First-principles data

- bare Pt(111), C atom (in C12H9Co2O6; bonded to C and 2 Co, and to Pt of the surface) of reacted dicobalt hexacarbonyl tert-butylacetylene (split into C12H9Co2O6 (on Pt) and H (on Pt)), coverage 0.94 per nm²: r²SCAN+rVV10 (remark: other products may be lower) bonded C–C distance 1.41 Å, smallest bonded C–Co distance 1.96 Å, longest C–Co bond length 1.97 Å, interatomic distance of the C-Pt bond (adsorbate to substrate) 2.02 Å, height h above the top non-H atom of the adsorbate-free slab 1.9 Å